1. WMoSSe3 (Pmn21), sheet, 1 layer: r2SCAN+D3(BJ) m_h* (harmonic average over directions) 0.509 m_0
2. Mg8S6TeSe (Pm): PBE+D3 cell volume per atom 24.5 A^3/atom
3. TaNbC2 (C2/m): PET-OMAD-S (machine-learned potential) bulk modulus B_0 290 GPa
4. Co2GeSi (P21), (001)-oriented surface, 4.5 Å film: SevenNet-l3i5 (machine-learned potential) surface energy 1.65 J/m^2
5. half-Heusler LuPtBi: GGA-PBE (remark: doubtful: it includes the strain energy of another functional's geometry) heat of formation -0.89 eV/atom
6. Ti2MoIrSi4 (Pm), neutral Si vacancy (V_{Si}) (next to 2 Ir, 1 Mo, 2 Si and 4 Ti), 32-atom cell: GGA-PBE (remark: doubtful: the average over energy may be far from the value at the Fermi level itself, and can even change the other way) density of states N(E) averaged over approximately E_F ± 0.4 eV 0.641 states/eV per atom
7. RhPt (R-3m), (10-10)-oriented surface, 5.5 Å film: GGA-PBEsol work function φ 5.28 eV
8. GeSiO4 (P21/c), (001)-oriented surface, 4.7 Å film: GGA-PBEsol valence band maximum below the vacuum level 8.25 eV
9. InGaPAs (R3m), (11-20)-oriented surface, 8.3 Å film: PET-MAD-S 1.6 (machine-learned potential) surface energy 0.67 J/m^2
10. Cs5Cl3Br2 (Cmmm): GGA-PBEsol calculated widest band gap in the vicinity of the Fermi level 4.688 eV, calculated energy of the lowest unoccupied state relative to the highest occupied state 4.688 eV
11. Ti2NbMoSi8 (C222): PET-OMat-S (machine-learned potential) bulk modulus B_0 165 GPa
12. Sb2Te3 (Pnma), sheet, 2 layers: PBE+D3(BJ) electron affinity 4.07 eV
13. Ga2TeSe, sheet: GGA-PBE (remark: doubtful) valence band maximum below the vacuum level 5.21 eV
14. InGaAl4P6 (P3m1): PET-OMat-S+D3(BJ) (machine-learned potential) Hill-averaged shear modulus G_H 43.32 GPa, VRH Young's modulus 110.5 GPa, second-order elastic constant C11 147.2 GPa, second-order elastic constant C12 52.93 GPa, second-order elastic constant C13 43.63 GPa, second-order elastic constant C33 162.6 GPa
15. rhombohedral Sb (R-3m), neutral C interstitial, 32-atom cell, from the pure elements: GGA-PBEsol defect formation energy 3.68 eV
16. Cd8Se3STe4 (P3m1): SevenNet-0 (machine-learned potential) second-order elastic constant C44 8.94 GPa, highest zone-center phonon frequency of the computed cell 228.4 1/cm, excess enthalpy over a mechanical mixture of P3m1 Cd2SeTe and P3m1 Cd2STe -0.829 meV atom⁻¹, ν_VRH 0.381, longitudinal wave velocity of the polycrystalline aggregate 3.034 km s⁻¹, speed of sound (shear waves, polycrystal) 1.329 km s⁻¹
17. InGa2Bi3 (P3m1): revPBE (remark: doubtful) density of states N(E) averaged over approximately E_F ± 0.4 eV 0.136 states/eV per atom
18. Co2Ag2SiGe3 (Pm): LDA (VWN) (remark: doubtful: it includes the strain energy of another functional's geometry) excess enthalpy over a mechanical mixture of Pmc21 CoAgSi2 and Pmc21 CoAgGe2 -3.435 meV atom⁻¹
19. WMoIrCo2Cu3 (Pm): PET-OMat-S (machine-learned potential) Hill-averaged shear modulus G_H 66.28 GPa, VRH Young's modulus 179.8 GPa, highest zone-center phonon frequency of the computed cell 240.3 1/cm, excess enthalpy over a mechanical mixture of Amm2 WMoIrCo5 and Amm2 WMoIrCu5 42.21 meV atom⁻¹, ν_VRH 0.356, longitudinal wave velocity of the polycrystalline aggregate 4.858 km s⁻¹
20. EuO (Fm-3m), (001)-oriented surface, 9.9 Å film: GGA-PBEsol magnetic moment 3.49 Bohr magnetons per atom
21. pseudobrookite Fe2TiO5, (001)-oriented surface, 10.1 Å film: GGA-PBE (remark: not the ground state; doubtful) density of states N(E) averaged over approximately E_F ± 0.2 eV 0.294 states/eV per atom, degree of spin polarisation around E_F -5.29 %
22. W2Zr2S6TeSe, sheet: GGA-PBEsol heat of formation -0.93 eV/atom
23. SnGe3 (P63mc): PBEsol+D3(BJ) density of states N(E) averaged over approximately E_F ± 0.4 eV 0.098 states/eV per atom
24. VW2Si6 (C2/m): GGA-PBEsol (remark: without LO-TO splitting) ω_max(Γ) 434 1/cm
25. TiSiN2O (Cc), (010)-oriented surface, 11.6 Å film: GGA-PBEsol surface energy 1.60 J/m^2
26. Ru2IrCo (P3m1): GGA-PBE density of states N(E) averaged over approximately E_F ± 0.4 eV 1.028 states/eV per atom, degree of spin polarisation around E_F -7.20 %, maximum spin magnetic moment on a single atom 1.787 μB
27. Mo2WSn6 (C222): GGA-PBE bulk modulus B_0 125 GPa
28. NbMo2WSe8 (Pmm2): GFN1-xTB (tight binding) density of states N(E) averaged over approximately E_F ± 0.4 eV 0.319 states/eV per atom, Hill-averaged shear modulus G_H 25.53 GPa, VRH Young's modulus 65.32 GPa, highest zone-center phonon frequency of the computed cell 298.2 1/cm, excess enthalpy over a mechanical mixture of Pmm2 NbMo3Se8 and Pmm2 NbW3Se8 -9.211 meV atom⁻¹, ν_VRH 0.279
29. HfC (P63/mmc), (0001)-oriented surface, 7.0 Å film: PET-MAD-S 1.6 (machine-learned potential) surface energy 1.81 J/m^2 [lab value: HfC (phase not stated): mean surface energy 2.13 J/m² (1723 K, multiphase equilibrium)]
30. BaThTe4 (C2/m): MACE-MPA-0 (machine-learned potential) (remark: without LO-TO splitting) ω_max(Γ) 160 1/cm
31. B1 LiCl, (110)-oriented surface, 5.4 Å film: LDA electron affinity 1.96 eV
32. tetrataenite (NiFe), (110)-oriented surface, 3.5 Å film: MEAM (force field) surface energy 2.06 J/m^2